Calculated properties

According to LAK, InAl₄P₄As [R3m] has a directionally averaged hole effective mass (harmonic mean) of 0.403 mₑ. According to HSE06, Ba₄Sr₄Ca₅ [P1̄] has a mean density of states in a window of roughly ±0.4 eV centred on E_F of 1.124 states/eV per atom. According to BEEF-vdW, Ta2NbMoSe8 [P-6m2] has a mean density of states in a window of roughly ±0.4 eV centred on E_F of 0.546 states/eV per atom. At the WC level, ZrFe₂OsB₂ [Cmmm] shows a magnetic moment of 0.37 μB/atom. According to PBEsol, Si at the Ga position (next to 12 Ga) in HfGa₇ [Fm3̄m] (substituted fraction x = 1/28) has a substitution energy E_sub of 0.65 eV. According to PET-OMat-S (machine-learned potential), neutral Ga on the Se site (site 2 of 3) in Ga₈TeSe₃S₄ [Pm] (32-atom supercell, referenced to the pure elements) (remark: doubtful: it includes the strain energy of another functional's geometry) has a formation energy of 2.87 eV. According to PBEsol, Ti at the Zr position in cubic ZrV₂O₇ [Pa3̄] (substituted fraction x = 1/4) has a substitution energy E_sub of 1.34 eV. At the LDA level, a neutral vacant S site in Y₈NSe₃S₃ [R3̄m] (30-atom supercell, referenced to the pure elements) (remark: doubtful: it includes the strain energy of another functional's geometry) shows a formation energy of 5.15 eV. At the PBEsol level, a neutral Sr vacancy in Sr2CaZn9 [C2/m] (36-atom cell) shows a mean density of states in a window of roughly ±0.4 eV centred on E_F of 0.474 states/eV per atom. At the r2SCAN+SOC level, the (101) Hf₄MoPd surface [P4/mmm] (d_slab = 9.4 Å) shows a calculated energy gap of 0.00 eV. According to PET-MAD-S 1.6 (machine-learned potential), LaRuZn [P6̄2m] has an atomic volume of 19.9 Å³/atom. According to PBEsol, RbK₃ZnP₂ [R3m] has a bulk modulus of 18 GPa. According to LDA, the (100) surface of SrCaZnP2 [Cmc21] (8.2 Å film) has an EA of 3.20 eV. According to N12, the (112̄0) InGa₄N₂As₃ surface [R3m] (d_slab = 3.7 Å) has a calculated smallest valence-to-conduction band gap at the same k-point of 1.855 eV. According to HSE06, P substituting for Si (site 1 of 4) in Ge2Si [Pmm2] (1 in 16) has a calculated largest E_g near the Fermi energy of 0.629 eV and a calculated HOMO-LUMO gap of 0.000 eV. According to HSE06, neutral P on the Sb site (site 2 of 5) in In₆PSb₅ [Cm] (36-atom supercell, referenced to the pure elements) (remark: doubtful: it includes the strain energy of another functional's geometry) has a formation energy of 0.19 eV. According to LDA, the (001) Ti₅WRu₆ surface [Immm] (d_slab = 12.9 Å) has a mean density of states in a window of roughly ±0.2 eV centred on E_F of 0.654 states/eV per atom. At the PET-OMAD-S (machine-learned potential) level, a neutral vacant Ba site (next to 2 Cu, 2 Ge and 8 Si) in Ba₂CuGeSi₂ [Fmmm] (24-atom supercell, referenced to the pure elements) shows a formation energy of 2.87 eV. According to r2SCAN, the (101̄0) CsIBr₂ surface [R3̄m] (d_slab = 14.8 Å) has an EA of 3.97 eV. At the PBEsol+DMFT level, LiLuRhSb [Imm2] shows a largest long-lived d-shell local moment in the paramagnetic state of 0.008 μ_B and a largest unscreened (instantaneous) d-shell local moment of 1.134 μ_B. According to r2SCAN+D3(BJ), Ag at the Sn position in Ba₂CaSnSe₄ [P2/m] (substituted fraction x = 1/4) (remark: doubtful: it includes the strain energy of another functional's geometry) has a substitution energy E_sub of 1.43 eV. At the HSE06 level, the (100) Ta₄Nb₅ surface [I4/mmm] (d_slab = 14.7 Å) (remark: doubtful: it includes the strain energy of another functional's geometry) shows a surface energy σ of 2.46 J/m^2. According to PBEsol, the (101̄0) Li₃PrSb₂ surface [P3̄m1] (d_slab = 7.9 Å) has a mean density of states in a window of roughly ±0.2 eV centred on E_F of 1.271 states/eV per atom, a near-E_F spin polarization of 96.08 % and a maximum local spin moment of 2.113 μ_B. According to HSE06, AuCuZn₂ [Pmmn] has a mean density of states in a window of roughly ±0.2 eV centred on E_F of 0.225 states/eV per atom. At the PBEsol level, the (100) surface of CsRb4F5 [C2/m] (5.8 Å film) shows an EA of 1.42 eV. According to r2SCAN, As at the Si position (next to 4 Si) in ordered Si₀.₅Sn₀.₅ [I4̄] (substituted fraction x = 1/15) has a unit cell dimension a of 9.503 Å, a lattice parameter c of 6.006 Å, an average bond length at the dopant site (4 nearest neighbors) of 2.472 Å and a change in cell volume per atom of 0.907 %. At the r2SCAN+rVV10 level, the (11-20) surface of Hf3Co2NiSi3 [P3m1] (3.9 Å film) shows a surface energy σ of 2.04 J/m^2. According to PBEsol, Ta₅Mo₂ [R3̄m] has an atomic volume of 16.9 Å³/atom. At the EAM (force field) level, δ-Pd2Al3 [P-3m1] shows an atomic volume of 17.7 Å³/atom. At the r2SCAN+SOC level, the (010) surface of Sr2GaSbP [P21/m] (4.4 Å film) shows a VBM depth below vacuum of 3.54 eV. At the r2SCAN-L level, a neutral H interstitial in Mg3Zr [P4/mmm] (32-atom cell) shows a mean density of states in a window of roughly ±0.4 eV centred on E_F of 0.550 states/eV per atom. At the r2SCAN level, Pt4Pd5Zn4 [I4/m] shows an atomic volume of 14.5 Å³/atom.